DFT results

DFT-r2SCAN predicts that GaN (P63mc) (WZ structure, constant hydrostatic P = 8 GPa, (0001)[1-100] shear loading, other σij relaxed, stress and strain referenced to the unsheared crystal at P) has a true shear stress (at 21% shear strain) of 17.0 GPa, a true shear stress (at 24.5% shear strain) of 18.6 GPa, a true shear stress (at 28% shear strain) of 19.9 GPa, a true shear stress (at 31.5% shear strain) of 20.7 GPa and a true shear stress (at 35% shear strain) of 20.4 GPa. DFT-r2SCAN predicts that an ordered alloy with Te on 1 of 16 Si sites in Si (Fd-3m) (neutral Si15Te supercell, space group F-43m, (111)[11-2] shear, all other stress components relaxed) has a true shear stress (at 1.4% shear strain) of 0.47 GPa, a true shear stress (at 3.5% shear strain) of 1.10 GPa, a true shear stress (at 7% shear strain) of 1.85 GPa, a true shear stress (at 8.8% shear strain) of 2.18 GPa, a true shear stress (at 10.5% shear strain) of 2.52 GPa and a true shear stress (at 14% shear strain) of 3.18 GPa. DFT-PBEsol gives Al2O3 (R-3c) (corundum structure, (01-12)[0-111] shear, all other stress components relaxed) a true shear stress (at 1.4% shear strain) of 2.46 GPa, a true shear stress (at 3.5% shear strain) of 6.19 GPa, a true shear stress (at 7% shear strain) of 12.4 GPa, a true shear stress (at 10.5% shear strain) of 18.4 GPa, a true shear stress (at 14% shear strain) of 23.9 GPa and a true shear stress (at 17.5% shear strain) of 28.5 GPa. RPBE predicts that Ta (Im-3m) ((123)[11-1] shear loading, all other σij = 0) has a true shear stress (at 1.4% shear strain) of 0.74 GPa, a true shear stress (at 3.5% shear strain) of 1.91 GPa, a true shear stress (at 7% shear strain) of 3.69 GPa, a true shear stress (at 8.8% shear strain) of 4.29 GPa and a true shear stress (at 10.5% shear strain) of 4.47 GPa. DFT-r2SCAN predicts that an ordered alloy with Sc on 1 of 8 Al sites in AlN (P63mc) (wurtzite phase, neutral Al7ScN8 cell with P3m1 symmetry, sheared on the (10-10) plane in the [-12-10] direction, all other stresses relaxed to zero) has a true shear stress (at 21% shear strain) of 14.0 GPa and a true shear stress (at 24.5% shear strain) of 13.6 GPa. RPBE gives an ordered alloy with Sb on 1 of 8 As sites in GaAs (F-43m) (neutral Ga8As7Sb supercell, space group F-43m, (111)[11-2] shear, all other stress components relaxed) a true shear stress (at 21% shear strain) of 4.32 GPa, a true shear stress (at 24.5% shear strain) of 4.61 GPa, a true shear stress (at 28% shear strain) of 4.79 GPa, a true shear stress (at 29.8% shear strain) of 4.80 GPa, a true shear stress (at 31.5% shear strain) of 4.79 GPa and a true shear stress (at 35% shear strain) of 4.64 GPa. DFT-PBEsol predicts that ZrB2 (P6/mmm) (AlB2-type crystal, [0001] shear loading on (11-20), cell otherwise free to relax) has a true shear stress (at 21% shear strain) of 45.8 GPa. DFT-PBEsol predicts that C (Fd-3m) ((001)[100] shear loading, all other σij = 0) has a true shear stress (at 21% shear strain) of 106.4 GPa, a true shear stress (at 24.5% shear strain) of 118.5 GPa and a true shear stress (at 28% shear strain) of 127.6 GPa. DFT-r2SCAN gives WSi2 (I4/mmm) (structure type C11b, shear plane (110), shear direction [1-11], hydrostatic tension held at 2 GPa, other stresses relaxed, hydrostatic state taken as zero stress and strain) a true shear stress (at 1.4% shear strain) of 2.82 GPa, a true shear stress (at 3.5% shear strain) of 6.98 GPa, a true shear stress (at 7% shear strain) of 13.5 GPa, a true shear stress (at 10.5% shear strain) of 19.3 GPa, a true shear stress (at 14% shear strain) of 23.8 GPa and a true shear stress (at 17.5% shear strain) of 27.2 GPa.